Simulation summary

O vacancy close to the GaN(0001)/Al$_{2}$O$_{3}$ interface, 2.9 Å into the amorphous Al2O3 from interface 2, the N face, (000-1), of GaN against Al2O3, total charge +1, reaction: H in the O vacancy → the vacancy + H on a nearby anion by r2SCAN + harmonic transition-state theory (remark: one path at one site in one model; only H's modes are counted; no tunnelling; not checked against measurements) → factor by which the forward reaction is faster with hydrogen than with deuterium at 125 °C 2.1, factor by which the forward reaction is faster with hydrogen than with deuterium at 400 °C 1.7